Calculated properties

corundum (Al2O3), Zr atom occupying an Al lattice site next to a Ga atom occupying an Al lattice site, charge 0, spin 1/2, about C1 symmetry, nucleus: Al with 6 O at 1.84 to 2.01 Å, 3.5 Å from the atom with the most spin by HSE06 hybrid DFT (remark: this charge is never the stable one) → ²⁷Al quadrupolar coupling constant -6.05 MHz, EFG asymmetry (Vxx − Vyy)/Vzz 0.34, ∫(ρ↑ − ρ↓) dV over the atom's Voronoi cell 0.005 electrons, s-projected spin magnetization within the atom's PAW sphere 0.003 electrons, net p-electron spin within the atom's projector augmented-wave sphere 0.002 electrons, d-orbital spin population in the atom's PAW sphere 0.001 electrons
2H-AlN, N vacancy next to a Ge atom occupying an Al lattice site, charge -1, spin 1/2, about Cs symmetry, nucleus: Al with 3 N at 1.94 to 1.98 Å, with the most spin by PBEsol on HSE06 geometries (remark: this charge is never the stable one) → ²⁷Al quadrupolar coupling constant 5.05 MHz, ∫(ρ↑ − ρ↓) dV over the atom's Voronoi cell 0.160 electrons